DFT results

Crystal, Symmetry, System, Method, Remark, Result
Sr2FeO3F, "I4mm, No. 107", -, DFT-r2SCAN, -, computed maximum gap around the Fermi energy 1.962 eV; computed HOMO-LUMO gap 1.962 eV
intermetallic FePtCu2, "P4mm, No. 99", "(110) surface plane, film 3.8 angstroms in thickness", DFT (LDA), doubtful: it includes the strain energy of another functional's geometry, γ_surf 2.6 J/m2
intermetallic TiAu2, "I4/mmm, No. 139", "(101) surface plane, film 15.8 angstroms in thickness", DFT-PBEsol, -, workfunction 5.1 eV
mercury zinc cadmium sulfide HgZn2CdS4, "Pm, No. 6", -, Stillinger-Weber (force field), -, Voigt–Reuss–Hill shear modulus 33.07 GPa; aggregate Young's modulus Y (VRH) 87.57 GPa; highest Γ-point phonon frequency of the simulation cell 448.8 cm^-1; ΔE_mix vs. Amm2 HgZn3S4 and Amm2 HgCd3S4 15.05 meV atom⁻¹; VRH Poisson's ratio 0.324; aggregate compressional wave velocity VP 4.880 km s⁻¹
Sr2SbBr, "I41/amd, No. 141", -, DFT-r2SCAN, doubtful, electron effective mass 0.40 m_0
tungsten oxide WO3, "P63cm, No. 185", "N substituting for O (NO) (next to 1 W), 1/18 substitution", TPSS, -, computed HOMO-LUMO gap 0.335 eV
hafnium niobium telluride HfNbTe4, "P-3m1, No. 164", "Al substituting for Nb (AlNb), 1/4 substitution", rev-vdW-DF2, -, density of states within about 0.4 eV of the Fermi energy 0.412 states/eV per atom
intermetallic LaTa2Ru3, "P4/mmm, No. 123", "neutral La vacancy (VLa), supercell size: 24 atoms", DFT-r2SCAN, -, density of states within about 0.4 eV of the Fermi energy 0.570 states/eV per atom
Ga3Al5N7As, Cm, "neutral N vacancy (site 6 of 7), 32-atom cell, from the pure elements", DFT-HSE06, doubtful: it includes the strain energy of another functional's geometry, formation enthalpy 4.7 eV
magnesium molybdenum nitride Mg3MoN4, "C2/m, No. 12", "(110) surface plane, film 11.2 angstroms in thickness", DFT (LDA), doubtful: it includes the strain energy of another functional's geometry, γ_surf 1.9 J/m2
terbium nickel arsenide Tb2NiAs2, "P63/mmc, No. 194", "Cu substituting for Ni (CuNi), 1/6 substitution", DFT-PBEsol, -, lattice parameter a 4.063 angstrom; cell parameter along the c axis 14.04 angstrom; mean distance between the dopant and its 3 nearest neighbours 2.368 angstrom; ΔV_atom/V_atom 0.515 %
Cu2SiTe3, "Imm2, No. 44", "(100) surface plane, film 8.4 angstroms in thickness", vdW-DF3-opt1, -, density of states within about 0.2 eV of the Fermi energy 0.195 states/eV per atom